Simulation summary

An ordered monolayer of the sulfonic acid C6H6O3S (R-SO3H → RSO3* + ½ H2, R = phenyl) on clean Co(0001) (molecular coverage 4.76 nm⁻², 2 per periodic cell) was studied in rev-vdW-DF2 (remark: not checked against measurements), where its monolayer formation energy per molecule from the uncoated substrate and the vapor (negative values favorable) equals -1.63 eV, its area-normalised energy of reaction between the uncoated substrate and the vapour (negative when exothermic) equals -7.7 eV/nm² and its WF of the uncoated surface equals 5.23 eV.
Within r²SCAN+rVV10 on rev-vdW-DF2 geometries, an ordered monolayer of the carboxylic acid C19H38O2 (R-COOH → RCOO* + ½ H2, R = octadecyl) on clean Re(0001) (molecular coverage 4.36 nm⁻², 2 per periodic cell) (remark: not checked against measurements) is found to have a monolayer formation energy per molecule from the uncoated substrate and the vapor (negative values favorable) of -3.02 eV and a WF of the uncoated surface of 5.17 eV.